Computed values

ωB97M-V/SMD//B3LYP-D4 gives Ge(OGeH3)(OH)2-OGeH3 (GeO2 cluster model), second transition state of Ge-O bond cleavage by H2O2 in aqueous solution, O-O bond of the H2O2 kept (3 further explicit waters, etchant at 1 mol/L, associative path; at this point: H transfer) a Wiberg bond index of the Ge–O bond to the leaving group of 0.53, a partial charge on the central Ge from IAO population analysis of 1.70 e and an IAO charge on the leaving O of -0.87 e.
ωB97M-V/SMD//B3LYP-D4 gives the second transition state in the aqueous cleavage of the Ge-O bond of Ge(OH)3-OSiH3 (a cluster model of SiGe's oxide) by HF2⁻ (4 further explicit waters, etchant at 1 mol/L, associative path; at this point: Ge-O breaks and H transfer) a Wiberg bond index of the Ge–O bond to the leaving group of 0.27, a partial charge on the central Ge from IAO population analysis of 1.76 e and an IAO charge on the leaving O of -0.88 e.
ωB97M-V/SMD//B3LYP-D4 predicts that the fifth intermediate in the aqueous cleavage of the Ge-O bond of Ge(OH)F2-OGe(OH)3 (a cluster model of GeO2) by HF2⁻ (3 further explicit waters, etchant at 1 mol/L, associative path; at this point: adduct) has a Wiberg bond index of the Ge–O bond to the leaving group of 0.39, a partial charge on the central Ge from IAO population analysis of 1.84 e and an IAO charge on the leaving O of -0.79 e.
ωB97M-V/SMD//B3LYP-D4 gives the fifth intermediate in the aqueous cleavage of the Ge-O bond of GeF3-OSi(OH)3 (a cluster model of a silicate of Ge) by OH⁻ (3 further explicit waters, etchant at 1 mol/L, associative path; at this point: adduct) a Wiberg bond index of the Ge–O bond to the leaving group of 0.30, a partial charge on the central Ge from IAO population analysis of 1.80 e and an IAO charge on the leaving O of -0.85 e.